Computed values

Task: estimate the DD-r2SCAN result for N on O's site next to a vacancy of In in bixbyite In2O3 (Ia-3) (in its lowest form at each charge) (remark: not checked against measurements).
Answer: min eig(Pij), elastic dipole tensor, q = +2, EF − E_VBM = 0 (positive for expansion) 2.0 eV, P2 (principal elastic dipole components ordered P1 ≤ P2 ≤ P3, positive = expansive), q = +2, EF = E_VBM 5.1 eV and maximum eigenvalue of the elastic dipole tensor Pij for q = +2 and EF = E_VBM (positive = expansive) 5.6 eV

Q: What does r2SCAN+rVV10//rev-vdW-DF2 give for the breakup of surface-bound SiBrCl₃ into surface-bound SiBrCl₂ and Cl fragments on (021)-oriented, Si-terminated C49 TiSi₂ (crystal axes chosen so that a < c < b) (remark: not checked against measurements)?
A: The energy of reaction with all species adsorbed separately is -1.32 eV.

Task: estimate the r2SCAN-D4//PBE0-D3(BJ) result for the gas-phase reaction Zr(OMe)3(OtBu) → Zr(OMe)3 + OtBu (remark: not checked against measurements).
Answer: bond dissociation enthalpy at 298 K 454.7 kJ/mol

Q: What does r2SCAN + a Boltzmann size-effect model give for Au₂Be (#139) ((111) top surface, current in that plane and perpendicular to [1-10], single crystal with fully diffuse surfaces) (remark: not checked against measurements; its bulk resistivity comes from a calculation that missed its lab check)?
A: The ρ(295 K) of a square wire, w = h = 5 nm is 23.0 μΩ·cm, the ρ(295 K) of a square wire, w = h = 10 nm is 15.5 μΩ·cm and the ρ(295 K) of a square wire, w = h = 20 nm is 11.7 μΩ·cm.

Task: estimate the r2SCAN-D4//ωB97X-D3(BJ) result for gas-phase GeCl₃(OAc) fragmentation yielding GeCl₃ and OAc (remark: not checked against measurements).
Answer: bond cleavage energy at 0 K 3.31 eV

Q: What does transition-state theory on optB88-vdW//r2SCAN+rVV10 give for Mo(CO)6 adsorbed on a full inhibitor layer of butanal (bound by butanal → C4H8O*; 0.9 per nm²) on NH₂/NH-terminated amorphous Si₃N₄ (4.3 NH₂/nm², 4.3 NH/nm²) (1.16 nm² cell, gas at 10 Pa) (remark: not checked against measurements; one patch of a glass that a learned potential made; the slab has a lower form; with estimated vibrations)?
A: The log10 of the equilibrium fractional coverage by the intact molecule at 250 °C, ignoring reactions is -6.1.

Q: What does HSE06 give for the Mo interstitial in B-niobium pentoxide (remark: a lower state may be missing; the guest may have taken a host atom's site; less sure for a partly filled d or f shell; an unsure finite-size correction; the host's gap is unsure; this method missed its lab check)?
A: The (6+/5+) thermodynamic transition level above the valence band edge is 1.79 eV and the (6+/5+) thermodynamic transition level below the conduction band edge is 2.38 eV.

Q: What does r2SCAN+rVV10 give for a B atom (bonded to 4 H and B; 2.5 Å above the adsorbate-free surface's top heavy atom) of intact adsorbed B2H6 on O(2×1)/Mo(110) with threefold-hollow adsorption at θ_O = 0.5 (coverage 0.89 per nm²) (remark: at best metastable, as a reacted form is lower)?
A: The minimum B–H bond length is 1.19 Å, the maximum B–H bond length is 1.32 Å and the boron–boron bond length is 1.73 Å.

Q: What does HSE06 on r2SCAN geometries give for Ni on Si's site at the 90° Shockley partial in silicon (#227) (Burgers vector 1/6⟨112⟩, line along ⟨110⟩, glide plane (111), core structure: glide set, with the double-period reconstruction, one defect per 15.4 Å of line) (remark: not checked against measurements)?
A: The ε(-1/-2) − E_VBM in the bulk is 1.09 eV.

Task: estimate the r2SCAN+rVV10 result for monoclinic (P21/c) Hf0.5Zr0.5O2 with Nd on 18.8% of the cation sites and compensating vacancies on 4.69% of the O sites (stress-free, one quasi-random Hf13Zr13Nd6O61 cell) (remark: not checked against measurements; a more distorted form of the stress-free monoclinic phase is lower).
Answer: Hill bulk modulus, BH 169 GPa and modulus of rigidity (Hill average) 76 GPa

Task: estimate the PW6B95-D3(BJ)//ωB97X-D3(BJ) result for the gas-phase reaction Hf(MeCp)2(CH3)2 + Si(OH)(NH2)3 → Hf(OSi(NH2)3)(MeCp)(CH3)2 + MeCpH (second reactant: a molecular model of a silanol on nitride; surface modeled: silicon nitride; MeCpH: 1-methylcyclopentadiene) (remark: not checked against measurements; part of the path wasn't followed, so the barrier may be higher).
Answer: activation enthalpy at 298 K relative to the separated reactants on the singlet surface 65.0 kJ/mol

Task: estimate the optB88-vdW//rev-vdW-DF2 result for surface decomposition of SiFI₂* to SiI₂* + F* on the Si termination of NiSi₂(111) (remark: the same calculation in rev-vdW-DF2 missed its lab check; a reactant or product has no intact minimum).
Answer: forward activation barrier from the adsorbed reactant 1.04 eV

Task: estimate the HSE06 result for monoclinic (P21/c) ZrO₂ with Y on 3.12% of cation sites and F on 1.56% of anion sites (stress-free, one quasi-random Zr31YO63F cell) (remark: not checked against measurements).
Answer: theoretical Eg (counting any defect levels) 5.3 eV

Q: What does r2SCAN+rVV10 give for the reaction O-InMe2* + NH2 → O-InMe(CH2)* + NH3 (hydrogen abstraction by a radical; following O-H* + InMe3 → O-InMe2* + CH4; the grafted In is bonded to one O and one OH of the surface) on (101) face of α-cristobalite (SiO₂) bearing 4.9 single silanols (≡Si–OH) per square nanometre (1.63 nm² cell) (remark: not checked against measurements; depends by tenths of an eV on whether the radical is hydrogen-bonded; depends on whether the radical takes a hydrogen bond)?
A: The reaction barrier with respect to the adsorbed initial state is 0.41 eV, the barrier height measured from the separated reactants is 0.16 eV, the activation barrier for the reverse reaction, starting from the adsorbed products is 0.62 eV and the overall barrier Eb (biggest climb from any state to a downstream state, up to and including desorption) is 0.41 eV.

Task: estimate the r2SCAN+rVV10 result for a freestanding GaN thin film with (112̄0) orientation and 16 cation layers derived from the wurtzite structure (P63mc) (bare) (remark: not checked against measurements).
Answer: eff. coordination no., cation layer 1 from the surface, avg. of both faces 3.0, eff. coordination no., cation layer 2 from the surface, avg. of both faces 4.0, eff. coordination no., cation layer 3 from the surface, avg. of both faces 4.0, eff. coordination no., cation layer 4 from the surface, avg. of both faces 4.0, eff. coordination no., cation layer 5 from the surface, avg. of both faces 4.0 and eff. coordination no., cation layer 6 from the surface, avg. of both faces 4.0

Task: estimate the PBEsol result for tantalum (#229) (under a constant hydrostatic pressure of 8 GPa, in tension along [111], other stresses relaxed, stress and strain counted from the hydrostatic state) (remark: not checked against measurements; in r2SCAN an instability sets in before the peak).
Answer: tensile σ_ideal (first true-stress peak) 34.8 GPa and engineering tensile strain at peak stress 35 %

Task: estimate the ωB97X-D3(BJ) result for gaseous Si(NMe2)2⁺ (doublet, cation of: bis(dimethylamido)silicon).
Answer: Si Hirshfeld charge 0.58 e, Hirshfeld charge per dimethylamido ligand 0.21 e, net Hirshfeld spin population at the Si site 0.67 and Hirshfeld spin population on each NMe2 ligand 0.17

Task: estimate the r2SCAN+rVV10 result for P21/c HfO₂ with 12.5% of the cations replaced by Ti (clamped to the polar phase's (111) plane at 0% biaxial strain, in its own lowest orientation, one quasi-random Hf28Ti4O64 cell) (remark: the monoclinic phase is strongly distorted).
Answer: average QTAIM atomic charge of Ti 2.37 e, average QTAIM atomic charge of Hf 2.73 e and average QTAIM atomic charge of O -1.34 e

Task: estimate the r2SCAN+rVV10//rev-vdW-DF2 result for the reaction CHCH(CH)O* + O* → CHCH(C)O* + OH* on Ir(211) (remark: the same calculation in rev-vdW-DF2 missed its lab check).
Answer: ETS − EIS, with the reactants adsorbed separately as the initial state 1.69 eV

Task: estimate the RPBE result for a Si monovacancy in ditantalum silicide (#140) (remark: the same calculation in r2SCAN missed its lab check on diffusion in compounds).
Answer: migration energy Em (∥ c) 1.29 eV and activation enthalpy for diffusion parallel to c, ΔHf + ΔHm, at stoichiometry and 300 °C 3.71 eV

Task: estimate the ωB97M-V//ωB97X-D3(BJ) result for the gas-phase dissociation SnEt3⁻ → SnEt2⁻ + C2H5 (remark: not checked against measurements).
Answer: 0 K dissociation energy 2.34 eV

Task: estimate the harmonic transition-state theory on optB88-vdW//rev-vdW-DF2 result for the formation of 2 OH* from H₂O* and O* on the Al/Co-terminated (110) facet of CoAl (remark: the same calculation in rev-vdW-DF2 missed its lab check on barriers).
Answer: base-10 logarithm of the per-site reverse rate constant in s⁻¹ at 300 °C and unit coverages 10.4

Task: estimate the r2SCAN+rVV10//rev-vdW-DF2 result for CH₃NCHC(CH₂)OH adsorbed on Ni-terminated δ-Ni₂Si(100) (axes b < a < c) (remark: the same calculation in rev-vdW-DF2 missed its lab check on binding energies).
Answer: free energy of adsorption with harmonic vibrational contributions at 200 °C and 10 Pa -0.99 eV, free energy of adsorption with harmonic vibrational contributions at 300 °C and 10 Pa -0.70 eV and free energy of adsorption with harmonic vibrational contributions at 400 °C and 10 Pa -0.42 eV

Q: What does ωB97M-V//r2SCAN+rVV10 give for the etch reaction LaF3(s) + 2 NMe3(g) → LaF3(NMe3)2(g) of crystalline LaF₃ (P-3c1) (remark: only r2SCAN+rVV10 has a lab check's verdict)?
A: The net reaction energy per atom removed is 2.62 eV.